Simulation summary

* Sb hopping along O-Si⁴⁺-O at a Si(110)/SiO2 interface, model C (around 5: Si-O-Si 129° and 154°) at +2.4% strain: PET-MAD (a learned potential) E_form vs. the atom in crystalline Si 3.70 eV, energy after the jump minus energy before -0.667 eV
* Si hopping along Si³⁺-O-Si⁴⁺ at a Si(110)/SiO2 interface, model C (across 33: Si-O-Si 156°): HSE06 E_form vs. the atom in crystalline Si 3.77 eV, diffusion barrier 2.10 eV
* germanium hopping along O-Si⁴⁺-O at the -5.0%-strained Si(001)/SiO2 interface (model A, around site 4, Si-O-Si bond angles of 126° and 162°): HSE06 (CP2K, on a learned potential's structure) E_form vs. the atom in crystalline Si 4.09 eV, energy after the jump minus energy before 0.429 eV
* Na jump between two O neighbors of substitutional Pb (replacing Si⁴⁺) in model D of amorphous SiO2 (site 16, Si-O-Si bond angles of 115° and 123°): PET-MAD (a learned potential) E_form vs. the atom in crystalline Si -4.74 eV, energy after the jump minus energy before 0.231 eV
* Be hopping along Si³⁺-O-Si³⁺ at a Si(111)/SiO2 interface, model E (across 1: Si-O-Si 114°) at -1.5% strain: PET-MAD (a learned potential) E_form vs. the atom in crystalline Si 0.187 eV, diffusion barrier 0.758 eV
* C hopping along O-Si⁴⁺-O at a thick Si(001)/SiO2 interface, model A (around 18: Si-O-Si 136° and 129°) at +0.7% strain: PET-MAD (a learned potential) E_form vs. the atom in crystalline Si 5.18 eV, diffusion barrier 1.62 eV
* Si migration along the Si¹⁺–Ge–O path with Ge substituting for Si¹⁺ at the Si(111)/SiO2 interface (model A, entry 16, Si–Si = 2.30 Å, ∠Si–O–Si = 135°): r²SCAN (CP2K, on a learned potential's structure) E_form vs. the atom in crystalline Si 0.912 eV, energy after the jump minus energy before 0.249 eV
* S hopping along Si²⁺-O-Si²⁺ at a Si(001)/SiO2 interface, model A (across 10: Si-O-Si 139°): PET-MAD (a learned potential) E_form vs. the atom in crystalline Si 1.12 eV, diffusion barrier 0.586 eV
* Si hopping along Si³⁺-C(for Si³⁺)-O at a Si(001)/SiO2 interface, model B (entry 50: Si-Si 2.26 Å, Si-O-Si 151°) at +1.0% strain: PET-MAD (a learned potential) E_form vs. the atom in crystalline Si 0.0281 eV, energy after the jump minus energy before 0.638 eV